Computed values

| formula | symmetry | lab value | theory | result |
|---|---|---|---|---|
| CsKSe3 | Cmc2_1, #36 | - | r²SCAN+rVV10 | volume 34.1 Å³ per atom |
| F3RbSn | Pmmn, #59 | - | r²SCAN+rVV10 | calculated Kane energy of the transition across the least direct gap 2.95 eV |
| FeRh2S4 | Fd-3m | - | r2SCAN | formation energy -0.59 eV per atom |
| Ca2H5Rh | I4mm, #107 | Ca2H5Rh (fluorite-type metal lattice, Fm-3m): density = 3.4 g/cm³ | r2SCAN | density 3.35 g/cm³; energy above competing phases -10 meV/atom; cohesive energy 3.34 eV/atom |
| ZrGeO3 | R-3 | - | rev-vdW-DF2 | density 4.38 g/cm³; energy above competing phases 198 meV/atom |
| LiRhRu2 | P3m1, #156 | - | r2SCAN | formation energy -0.01 eV per atom |
| LaPPt | P6_3/mmc, #194 | - | optB86b-vdW | formation energy -1.42 eV per atom |
| Al2CuLi | Fm-3m, #225 | - | r2SCAN | phonon-limited resistivity at 300 K along the best direction in r2SCAN 9.01 μΩ cm; ratio of the highest to the lowest resistivity by direction in r2SCAN 1; phonon-limited resistivity at 77 K by Ziman's formula in r2SCAN 1.31 μΩ cm; rise of the phonon-limited resistivity with temperature at 300 K in r2SCAN 0.376 % per K; Drude lifetime of the electrons at 300 K in r2SCAN 16.1 fs; plasma energy in r2SCAN 5.81 eV |